First-principles data

HSEsol gives ZrSb2 (space group I4/mcm) a lowest optical phonon frequency at Γ (imaginary shown as negative) of 54.52 cm⁻¹.
PBEsol+DMFT predicts that MnRu2Bi (space group Fm-3m) has a maximum dynamically screened moment of a d shell in the paramagnetic state of 3.753 μ_B and a max. instantaneous d moment of 3.878 μ_B.